DFT results

## a-HfO2 (6.7 F/nm²), surface Hf atom (bonded to 5 O and F, and to F of the adsorbate; 3.2 Å below the adsorbate-free surface's top heavy atom) beside reacted ClF3 (split into ClF2 (on Hf) and F (on Hf)), coverage = 0.84/nm2
r2SCAN ΔSCF on r2SCAN+rVV10 geometries results
remark: its lab check passed, but had no case like this; one small patch, and a learned potential made the glass; the surface is metastable, as it has a lower form; its calibration, in a metal, may not carry over; other products may be lower; less sure for a transition metal in a compound
Hf 4f7/2 core ionization energy (relative to the vacuum level of the surface with no adsorbate, calibrated using one experimental peak): 22.50 eV